An In atom (bonded to 6 O; 2.64 Å from the defect) at interstitial H (charge -1; as a hydroxyl; nearest metals In at 2.6 Å, In at 2.6 Å, In at 3.2 Å, Ga at 3.2 Å and In at 3.3 Å) in amorphous In-Ga oxide (In:Ga = 3:1) was studied in HSE06 on r2SCAN geometries (remark: such values missed their lab check, which had only other elements; a learned potential made the glass; it may ionize in a larger cell; metals trap two of the electrons, and in HSE06 such forms are almost never as stable as charge +1), where its indium-115 quadrupolar coupling C_Q equals 141 MHz.